Simulation summary

According to r2SCAN+SOC, a neutral Si vacancy defect (VSi) (site 6 of 6) in GeSi$_3$C$_3$Sn (P1) (32-atom supercell) has an electronic density of states near the Fermi level (within about 0.4 eV) of 0.174 states/eV per atom.

At the MVS level, In$_4$Hf$_2$SnO$_{12}$ (P1) shows a median energy of optical transitions of 9.604 eV.

According to r2SCAN meta-GGA, a thin film exposing the (001) face of Pb$_2$RuBiO$_6$ (thickness t ≈ 8 Å (ordered-cell indices), Sr substitution at the outermost Pb sites) has a magnetic moment per atom of 0.3 μB/atom.

According to GGA-PBEsol, YSc$_3$GeBiTe$_2$ (Pm) has a K$_0$ of 68 GPa.

At the vdW-DF3-opt2 level, the (10-10) surface of Hf2NbC3 (P-3m1) (11.1 Å film) shows an electronic density of states near the Fermi level (within about 0.2 eV) of 0.322 states/eV per atom.

According to r2SCAN+D3(BJ), HfSn$_2$S$_2$Te$_2$Se$_2$ (Cm) (remark: doubtful: it includes the strain energy of another functional's geometry) has a ΔE$_{mix}$ vs. Cm HfSn$_2$S$_2$Se$_4$ and Cm HfSn$_2$S$_2$Te$_4$ of -8.299 meV atom⁻¹.

At the GGA-PBEsol level, Cr$_4$Ru (I4/m) shows an electronic density of states near the Fermi level (within about 0.4 eV) of 1.117 states/eV per atom.

At the HSE06+D3(BJ) level, a nanosheet of Mo$_2$ReSSe$_5$ (Cm) (1L) (remark: doubtful: the average over energy may be far from the value at the Fermi level itself, and can even change the other way) shows an electronic density of states near the Fermi level (within about 0.2 eV) of 0.530 states/eV per atom.

According to r2SCAN meta-GGA, CaPtAuAl$_2$ (P4/nmm) has an electronic density of states near the Fermi level (within about 0.2 eV) of 0.485 states/eV per atom.

At the SG4 level, Ni$_2$AuSn (I4/mmm) shows an electronic density of states near the Fermi level (within about 0.4 eV) of 0.567 states/eV per atom.

At the GGA-PBEsol level, an Ir dopant on a Co site (IrCo) (next to 10 Co and 2 W) in WCo$_8$ (I4/mmm) (site fraction 1/24) shows a substitutional energy of 0.0 eV.

At the HISS+SOC level, the (110) surface of CsKSiH6 (F-43m) (5.7 Å film) shows an IP of 5.1 eV.